Calculated properties

Within HSE06, S at the Si position in C40 CrSi2 (1 in 18) (remark: doubtful: a missing or small moment may come from starting with too little spin, or none) is found to have a calculated E_gap (HOMO-LUMO) of 0.000 eV.

Within HSEsol, vanadium at the Ga position in tetragonal Ga2S2Te (space group I41md) (1 in 12) is found to have a calculated E_gap (HOMO-LUMO) of 1.978 eV, a net spin magnetisation per cell of 2 Bohr magnetons and a largest atomic spin magnetic moment of 1.834 Bohr magnetons.